Simulation summary

TiTaNb₂N₄ [P4/mmm, No. 123] by r²SCAN -> DOS within ~0.2 eV of EF 0.433 states/eV per atom
Mo₂NbGe₆ [C222, No. 21] by r²SCAN -> DOS within ~0.2 eV of EF 0.376 states/eV per atom
B2 TiRu [Pm-3m], +2% uniaxial strain along [001] by GGA-PBEsol -> DOS within ~0.2 eV of EF 0.269 states/eV per atom, mean Fermi velocity ⟨vF⟩ 6.522 10⁵ m/s, energy relative to the unstrained structure 6.003 meV atom⁻¹, longitudinal stress in uniaxial tension (+) or compression (−) 6.813 GPa
RuCoNi2Al4 [R-3m], -1.6% biaxial strain in the (0001) plane by GGA-PBE -> DOS within ~0.2 eV of EF 0.482 states/eV per atom, spin polarisation near the Fermi level 9.81 %, maximum site-projected spin moment 0.698 Bohr magnetons, energy relative to the unstrained structure 7.732 meV atom⁻¹, mean in-plane normal stress in the tension-positive convention -6.221 GPa
TiNbN₂ [P4/mmm, No. 123], -2.4% biaxial strain in the (001) plane, other dimensions held by optB86b-vdW -> DOS within ~0.2 eV of EF 0.444 states/eV per atom, mean Fermi velocity ⟨vF⟩ 7.886 10⁵ m/s, energy relative to the unstrained structure 30.94 meV atom⁻¹, mean in-plane normal stress in the tension-positive convention -21.39 GPa
TiCoSi [P-62m], -3.6% biaxial strain in the (11-20) plane by revPBE -> DOS within ~0.2 eV of EF 0.842 states/eV per atom
Ca₂GaPb [Amm2, No. 38], on the lattice of Ca2GaSn by rev-vdW-DF2 (remark: doubtful) -> DOS within ~0.2 eV of EF 0.350 states/eV per atom
MnCo [P6̄m2, No. 187], -3% uniaxial strain along [0001] by r²SCAN -> DOS within ~0.2 eV of EF 1.222 states/eV per atom, mean Fermi velocity ⟨vF⟩ 3.253 10⁵ m/s, energy relative to the unstrained structure 14.83 meV atom⁻¹, longitudinal stress in uniaxial tension (+) or compression (−) -15.88 GPa